Calculations on a Cl atom (bonded to Al) of intact adsorbed AlCl3 on hydroxylated monoclinic ZrO2(-111) surface (4.5 bridging OH/nm²) (θ = 0.75 nm⁻²) with r²SCAN+rVV10 (remark: a bond of the surface opens) yield a chlorine–aluminum bond length of 2.19 Å and a height z (z = 0 at the top heavy atom of the adsorbate-free surface) of 3.3 Å.

With r²SCAN+rVV10, we obtain for a Cl atom (bonded to Al of the surface) of reacted SiMe3Cl (split into C3H9Si (on O) and Cl (on Al)) on bare (1-102) surface of α-Al2O3 (θ = 0.82 nm⁻²) (remark: other products may be lower) a Cl(adsorbate)-Al(surface) bond distance of 2.20 Å and a height z (z = 0 at the top heavy atom of the adsorbate-free surface) of 2.0 Å.

With r²SCAN+rVV10, we obtain for a surface Cl atom (bonded to Al of the adsorbate; 0.5 Å below the adsorbate-free surface's top heavy atom) beside reacted AlMe3 (split into C2H6AlCl (with Cl from the slab, on Cl) and CH3 (on Si)) on dimerized (100) surface of Si0.5Ge0.5 with (2×1) periodicity and one chlorine atom adsorbed on each dimer atom (θ = 0.82 nm⁻²) (remark: one random arrangement of the alloy; other products may be lower) a Cl(surface)-Al(adsorbate) bond distance of 2.20 Å.